{"formula": "MgHfNiCu", "sg": "F-43m", "case": "Mn substituting for Cu, 1 in 8", "xc": "mBEEF", "N(E) within ~0.4 eV of E_F [states/eV per atom]": 0.640}
{"formula": "Mo3S3I", "sg": "R-3", "case": "Br substitutional on I (Br(I)), 1 in 4", "xc": "r²SCAN+SOC", "N(E) within ~0.4 eV of E_F [states/eV per atom]": 0.566}
{"formula": "CaRhBi2", "sg": "P4/nmm", "case": "Pb substitutional on Bi (Pb(Bi)) (8-fold site), 1 in 16", "xc": "rev-vdW-DF2", "N(E) within ~0.4 eV of E_F [states/eV per atom]": 0.593}
{"formula": "La2Ru3RhGe4", "sg": "P-4m2", "case": "neutral La vacancy (V(La)), 30-atom cell", "xc": "PBEsol", "N(E) within ~0.4 eV of E_F [states/eV per atom]": 0.513}
{"formula": "Sr2MgGa3Sn4", "sg": "P-4m2", "xc": "PBEsol", "N(E) within ~0.4 eV of E_F [states/eV per atom]": 0.375}
{"formula": "MgIrRhAl", "sg": "F-43m", "xc": "HSE06", "N(E) within ~0.4 eV of E_F [states/eV per atom]": 0.226}
{"formula": "Ta2MoZn", "sg": "P4/mmm", "xc": "r²SCAN+SOC", "N(E) within ~0.4 eV of E_F [states/eV per atom]": 0.443}
{"formula": "Ta4RhCo", "sg": "P4/mcc", "case": "Cu substitutional on Co (Cu(Co)), 1 in 4", "xc": "r2SCAN", "N(E) within ~0.4 eV of E_F [states/eV per atom]": 0.796}
{"formula": "Sr2NbO4", "sg": "I4/mmm", "case": "neutral Nb vacancy (V(Nb)), 35-atom cell", "xc": "PBEsol", "N(E) within ~0.4 eV of E_F [states/eV per atom]": 0.000}
{"formula": "La5PdCu2", "sg": "Fmmm", "case": "Zn substitutional on Pd (Zn(Pd)), 1 in 4", "xc": "HSE06", "N(E) within ~0.4 eV of E_F [states/eV per atom]": 0.976}
{"formula": "Ta2Mo", "sg": "I4/mmm", "case": "neutral Ta-on-Mo antisite, 27-atom cell", "xc": "rev-vdW-DF2", "N(E) within ~0.4 eV of E_F [states/eV per atom]": 0.967}
{"formula": "β-Ti3Au", "sg": "Pm-3n", "xc": "r²SCAN+SOC", "N(E) within ~0.4 eV of E_F [states/eV per atom]": 0.972}
{"formula": "TaRhNi2", "sg": "Amm2", "case": "neutral Ni vacancy (V(Ni)) (site 2 of 3), 32-atom cell", "xc": "LDA", "N(E) within ~0.4 eV of E_F [states/eV per atom]": 0.497}
{"formula": "MgTi2Pt2", "sg": "P4/mbm", "case": "neutral interstitial C atom (C(i)), 30-atom cell", "xc": "HSE06", "N(E) within ~0.4 eV of E_F [states/eV per atom]": 0.372}
{"formula": "TiW2NbO8", "sg": "Imm2", "xc": "TM", "N(E) within ~0.4 eV of E_F [states/eV per atom]": 0.439}
{"formula": "Sr3NbTi2O9", "sg": "P-3m1", "case": "S substitutional on O (S(O)) (next to 2 Ti), 1 in 27", "xc": "r2SCAN", "N(E) within ~0.4 eV of E_F [states/eV per atom]": 0.197}
{"formula": "Ta2Mo3", "sg": "R-3m", "xc": "PBEsol", "N(E) within ~0.4 eV of E_F [states/eV per atom]": 0.502}
{"formula": "CoRuCu10", "sg": "Cm", "xc": "r2SCAN", "N(E) within ~0.4 eV of E_F [states/eV per atom]": 0.522, "electron spin polarization in an energy window around E_F [%]": -19.65, "shear modulus (VRH average) [GPa]": 52.98, "Young's modulus (Voigt–Reuss–Hill average) [GPa]": 144.0, "maximum atom-resolved spin moment [μB]": 1.921, "mixing enthalpy with respect to Amm2 CoCu5 and Amm2 RuCu5 [meV per atom]": 5.599}
{"formula": "tungsten", "case": "substitutional Zr (Zr(W)), 1 in 32", "xc": "PBEsol", "N(E) within ~0.4 eV of E_F [states/eV per atom]": 0.464}
{"formula": "MnRhAsO", "sg": "P4/nmm", "case": "Cl substitutional on O (Cl(O)), 1 in 8", "xc": "PBEsol", "N(E) within ~0.4 eV of E_F [states/eV per atom]": 0.289, "electron spin polarization in an energy window around E_F [%]": -1.56, "total magnetic moment per cell [μB]": 0.282, "maximum atom-resolved spin moment [μB]": 3.735}
{"formula": "TaFePd14", "sg": "P4/mmm", "case": "In substitutional on Pd (In(Pd)) (site 4 of 5), 1 in 28", "xc": "r2SCAN", "N(E) within ~0.4 eV of E_F [states/eV per atom]": 0.784, "electron spin polarization in an energy window around E_F [%]": -11.13, "total magnetic moment per cell [μB]": 8.351, "maximum atom-resolved spin moment [μB]": 3.569}
{"formula": "Zn4Cd3InGa4", "sg": "I4mm", "xc": "r2SCAN", "N(E) within ~0.4 eV of E_F [states/eV per atom]": 0.321, "mixing enthalpy with respect to P4/nmm ZnInGa and P4/nmm ZnCdGa [meV per atom]": 0.148}
{"formula": "Ir3Co", "sg": "P-6m2", "case": "Pd substitutional on Ir (Pd(Ir)) (next to 12 Ir), 1 in 27", "xc": "rMS-RPBEl", "N(E) within ~0.4 eV of E_F [states/eV per atom]": 1.083, "electron spin polarization in an energy window around E_F [%]": 1.72, "total magnetic moment per cell [μB]": 19.68, "maximum atom-resolved spin moment [μB]": 1.957}
{"formula": "Ta3CN2", "sg": "P-6m2", "case": "Si substitutional on C (Si(C)), 12.5% Si", "xc": "PBEsol", "N(E) within ~0.4 eV of E_F [states/eV per atom]": 0.427}
{"formula": "ordered CdS0.2Te0.4Se0.4", "sg": "Cm", "xc": "PBEsol", "N(E) within ~0.4 eV of E_F [states/eV per atom]": 0.253}
{"formula": "Co3Ga2Ge2", "sg": "C2/m", "xc": "PBEsol", "remark": "doubtful: it relaxed to a cell whose proportions differ from the given one's by over 8%", "N(E) within ~0.4 eV of E_F [states/eV per atom]": 0.564}
{"formula": "SrLa3Zn2", "sg": "P4/mmm", "case": "Cu substitutional on Zn (Cu(Zn)), 1 in 8", "xc": "BEEF-vdW", "N(E) within ~0.4 eV of E_F [states/eV per atom]": 1.306, "maximum atom-resolved spin moment [μB]": 0.003}
{"formula": "Nb3V2CN4", "sg": "P3m1", "case": "Bi substitutional on Nb (Bi(Nb)) (site 1 of 3), 1 in 12", "xc": "r2SCAN", "N(E) within ~0.4 eV of E_F [states/eV per atom]": 0.374}
{"formula": "Sb8Te3", "sg": "C2/m", "case": "I substitutional on Te (I(Te)) (6-fold site), 1 in 9", "xc": "OFR2", "N(E) within ~0.4 eV of E_F [states/eV per atom]": 0.333}
{"formula": "NbW3Se7Te", "sg": "P3m1", "xc": "r²SCAN+SOC", "N(E) within ~0.4 eV of E_F [states/eV per atom]": 0.254}
{"formula": "Co2Pt2Ni3", "sg": "C2/m", "xc": "r2SCAN", "N(E) within ~0.4 eV of E_F [states/eV per atom]": 0.894, "electron spin polarization in an energy window around E_F [%]": -68.84, "maximum atom-resolved spin moment [μB]": 2.081}
{"formula": "Cr4Ga", "sg": "I4/m", "case": "vanadium substitutional on Cr, 8.33% V", "xc": "mBEEF", "remark": "doubtful: the average over energy may be far from the value at the Fermi level itself, and can even change the other way", "N(E) within ~0.4 eV of E_F [states/eV per atom]": 0.685}